Calculated properties

r2SCAN meta-GGA run on YSc2Fe (space group P4/mmm) finished: electric field gradient V_zz at Fe = 2.67 ×10²¹ V/m², EFG asymmetry (Fe) = 0.00
r2SCAN meta-GGA run on Pt2ZnAl (space group P4/mmm) finished: electric field gradient V_zz at Zn = -2.14 ×10²¹ V/m², EFG asymmetry (Zn) = 0.00, Zn quadrupolar coupling magnitude = 6.32 MHz, highest-frequency Zn NQR line = 1.90 MHz, electric field gradient V_zz at Al = -0.80 ×10²¹ V/m², EFG asymmetry (Al) = 0.00
r2SCAN meta-GGA run on Sc8Ag2Zn (space group C2/m) finished: electric field gradient V_zz at Ag = -9.87 ×10²¹ V/m², EFG asymmetry (Ag) = 0.43, electric field gradient V_zz at Zn = -0.84 ×10²¹ V/m², EFG asymmetry (Zn) = 0.69, Zn quadrupolar coupling magnitude = 2.48 MHz, highest-frequency Zn NQR line = 0.690 MHz
r2SCAN meta-GGA run on ScPtGaSi (space group C2/m) finished: electric field gradient V_zz at Sc = 2.05 ×10²¹ V/m², EFG asymmetry (Sc) = 0.96, Sc quadrupolar coupling magnitude = 10.9 MHz, highest-frequency Sc NQR line = 2.10 MHz, electric field gradient V_zz at Ga = 2.51 ×10²¹ V/m², EFG asymmetry (Ga) = 0.07
r2SCAN meta-GGA run on Rb3AlO3 (space group C2/m) finished: electric field gradient V_zz at Al = 2.97 ×10²¹ V/m², EFG asymmetry (Al) = 0.15, Al quadrupolar coupling magnitude = 10.5 MHz, highest-frequency Al NQR line = 3.14 MHz
r2SCAN+U run on CaMn3(P2O7)2 (space group P2_1/c) finished: electric field gradient V_zz at Ca = -2.57 ×10²¹ V/m², EFG asymmetry (Ca) = 0.61, Ca quadrupolar coupling magnitude = 2.53 MHz, highest-frequency Ca NQR line = 0.521 MHz
r2SCAN meta-GGA run on TiNbCAs (space group P-6m2) finished: electric field gradient V_zz at Ti = 0.24 ×10²¹ V/m², EFG asymmetry (Ti) = 0.00, Ti quadrupolar coupling magnitude = 1.40 MHz, highest-frequency Ti NQR line = 0.301 MHz, electric field gradient V_zz at Nb = 0.06 ×10²¹ V/m², EFG asymmetry (Nb) = 0.00
r2SCAN+U run on Rb3SrNp2O9 (space group P3m1) finished: electric field gradient V_zz at Sr = -1.99 ×10²¹ V/m², EFG asymmetry (Sr) = 0.00, Sr quadrupolar coupling magnitude = 14.7 MHz, highest-frequency Sr NQR line = 2.45 MHz
r2SCAN+U+rVV10 run on RbScVBr6 (space group P-31c) finished: electric field gradient V_zz at Br = -13.2 ×10²¹ V/m², EFG asymmetry (Br) = 0.25, Br quadrupolar coupling magnitude = 98.8 MHz, highest-frequency Br NQR line = 49.9 MHz
r2SCAN meta-GGA run on Ni6GeTe2 (space group I4mm) finished: electric field gradient V_zz at Ge = -2.38 ×10²¹ V/m², EFG asymmetry (Ge) = 0.00, Ge quadrupolar coupling magnitude = 11.3 MHz, highest-frequency Ge NQR line = 1.88 MHz
r2SCAN meta-GGA run on Ca3PdSi3 (space group Cmcm) finished: electric field gradient V_zz at Pd = 6.90 ×10²¹ V/m², EFG asymmetry (Pd) = 0.43, Pd quadrupolar coupling magnitude = 110 MHz, highest-frequency Pd NQR line = 31.9 MHz
r2SCAN+rVV10 run on CuAlCOCl4 (space group P-1) finished: electric field gradient V_zz at Cu = -4.89 ×10²¹ V/m², EFG asymmetry (Cu) = 0.20, Cu quadrupolar coupling magnitude = 26.0 MHz, highest-frequency Cu NQR line = 13.1 MHz, electric field gradient V_zz at Al = -1.45 ×10²¹ V/m², EFG asymmetry (Al) = 0.22
r2SCAN meta-GGA run on wadeite-type Rb2SnSi3O9 finished: electric field gradient V_zz at Si = 3.35 ×10²¹ V/m², EFG asymmetry (Si) = 0.83
r2SCAN+rVV10 run on HfTeS4 (space group C2/m) finished: electric field gradient V_zz at Hf = 3.28 ×10²¹ V/m², EFG asymmetry (Hf) = 0.42, Hf quadrupolar coupling magnitude = 267 MHz, highest-frequency Hf NQR line = 56.2 MHz, electric field gradient V_zz at Te = 5.84 ×10²¹ V/m², EFG asymmetry (Te) = 0.41
r2SCAN meta-GGA run on NiPd3Zn12 (space group P4/mmm) finished: electric field gradient V_zz at Ni = 0.27 ×10²¹ V/m², EFG asymmetry (Ni) = 0.00, Ni quadrupolar coupling magnitude = 1.04 MHz, highest-frequency Ni NQR line = 0.520 MHz
r2SCAN meta-GGA run on antiperovskite Sc3TlC finished: electric field gradient V_zz at Sc = -10.4 ×10²¹ V/m², EFG asymmetry (Sc) = 0.00, Sc quadrupolar coupling magnitude = 55.4 MHz, highest-frequency Sc NQR line = 11.9 MHz, electric field gradient V_zz at Tl = 0.00 ×10²¹ V/m², electric field gradient V_zz at C = 0.00 ×10²¹ V/m²
r2SCAN meta-GGA run on MgRh3B2 (space group P6/mmm) finished: electric field gradient V_zz at B = -0.04 ×10²¹ V/m², EFG asymmetry (B) = 0.00, B quadrupolar coupling magnitude = 0.040 MHz, highest-frequency B NQR line = 0.020 MHz
r2SCAN meta-GGA run on La12Fe6In (space group Im-3) finished: electric field gradient V_zz at In = 1.63 ×10²¹ V/m², EFG asymmetry (In) = 0.26, In quadrupolar coupling magnitude = 30.5 MHz, highest-frequency In NQR line = 5.05 MHz
r2SCAN meta-GGA run on HfNb2Mo (space group Immm) finished: electric field gradient V_zz at Hf = -9.49 ×10²¹ V/m², EFG asymmetry (Hf) = 0.12, Hf quadrupolar coupling magnitude = 774 MHz, highest-frequency Hf NQR line = 166 MHz, electric field gradient V_zz at Nb = -1.17 ×10²¹ V/m², EFG asymmetry (Nb) = 0.23
r2SCAN meta-GGA run on Ti3Pd2Zn (space group P4mm) finished: electric field gradient V_zz at Zn = -0.32 ×10²¹ V/m², EFG asymmetry (Zn) = 0.00, Zn quadrupolar coupling magnitude = 0.939 MHz, highest-frequency Zn NQR line = 0.282 MHz
r2SCAN+U+rVV10 run on V2BrCl3 (space group C2/m) finished: electric field gradient V_zz at Br = -0.52 ×10²¹ V/m², EFG asymmetry (Br) = 0.25, Br quadrupolar coupling magnitude = 3.92 MHz, highest-frequency Br NQR line = 1.98 MHz
r2SCAN meta-GGA run on LaRuZn2 (space group P21/m) finished: electric field gradient V_zz at La = 12.5 ×10²¹ V/m², EFG asymmetry (La) = 0.34, La quadrupolar coupling magnitude = 62.3 MHz, highest-frequency La NQR line = 13.2 MHz, electric field gradient V_zz at Ru = 13.9 ×10²¹ V/m², EFG asymmetry (Ru) = 0.20
r2SCAN meta-GGA run on cesium tetrafluoroaluminate (CsAlF4) (space group P-62m) finished: electric field gradient V_zz at Cs = -4.15 ×10²¹ V/m², EFG asymmetry (Cs) = 0.91, Cs quadrupolar coupling magnitude = 0.344 MHz, highest-frequency Cs NQR line = 0.067 MHz, electric field gradient V_zz at Al = 1.83 ×10²¹ V/m², EFG asymmetry (Al) = 0.23
r2SCAN meta-GGA run on Nb3Mn8In (space group Cm) finished: electric field gradient V_zz at In = 4.12 ×10²¹ V/m², EFG asymmetry (In) = 0.93, In quadrupolar coupling magnitude = 77.0 MHz, highest-frequency In NQR line = 11.9 MHz